PBEsol gives dipotassium peroxide in Cmce, No. 64 an average electron effective mass of 0.97 mₑ.
HSE06 predicts that AgNiCo₃Nb in Cm, No. 8 (ordered, space group Cm, 42% unlike pairs) (remark: doubtful: it includes the strain energy of another functional's geometry) has a relative energy E_rel (reference: R3m ordering) of -13.97 meV/atom.
PBEsol+DMFT predicts that FeInI₃ in C2/m, No. 12 has a maximum long-time d-shell magnetic moment in the paramagnetic phase of 3.832 Bohr magnetons and a largest instantaneous d-shell moment m_inst of 3.860 Bohr magnetons.
vdW-DF-C09 gives ordered In₀.₅Al₀.₂₅Ga₀.₂₅Se in P1, No. 1 ((010) plane strained biaxially by -1.6%) a calculated E_g of 0.4 eV.
r²SCANh predicts that MgP4O8 in P-1 has a strong optical absorption onset E_onset at 10 μm⁻¹ of 3.360 eV, an optical reflectivity at a wavelength of 589 nm of 11.19 %, a refractive index n (λ = 589 nm) of 1.978, a k (589 nm) of 0.199, a refractive index n (λ = 193 nm) of 1.911 and a k (193 nm) of 0.667.
HSE06 gives Sc₂SiSe in R3̄m, No. 166 (fixed Sc₂SiS cell) a calculated E_g of 0.0 eV.
PBEsol gives CdRh₇ in Fm3̄m, No. 225 (fixed Rh₇In cell) a calculated E_g of 0.0 eV.
r2SCAN gives Ni₆VSi in P4/mmm, No. 123 a mean atomic volume of 11 Å^3/atom.
PET-OMat-S (machine-learned potential) gives Ga₃Al₃N₃P₂As in P1, No. 1 a formation energy of -0.5 eV/atom.
PBEsol predicts that Mo₂Sr₂CP₂ in C2/m, No. 12 ((100) plane strained biaxially by +1%) has a density of electronic states g(E) within roughly 0.2 eV on either side of the Fermi level of 0.670 states/eV per atom, a strain energy of 1.365 meV/atom and a direction-averaged in-plane stress σ_ip (positive for tension) of 1.173 GPa.
WC predicts that Hf3NbFe4 in P4/mmm has a magnetization M of 0.1 μ_B/atom.
PBEsol+D3(BJ) gives Ag₆AsPS₆ in R3, No. 146 (remark: doubtful: it relaxed to a cell whose proportions differ from the given one's by over 8%) a hole eff. mass (directional harmonic avg.) of 0.375 mₑ.